Hf2Si3C3Sn2 in R3m, on the lattice of Pb2Si3C3Sn2
functional: r2SCAN
electronic density of states near the Fermi level (within about 0.2 eV): 0.501 states/eV per atom

orthorhombic stannic selenide (SnSe2) in Ibam
functional: GW (G0W0 from PBEsol)
calculated smallest valence-to-conduction band gap at the same k-point: 2.523 eV
expt.: SnSe2 (CdI2 type, P-3m1): smallest direct gap = 1.97 eV (single crystal, 77 K, allowed direct transitions, optical absorption edge)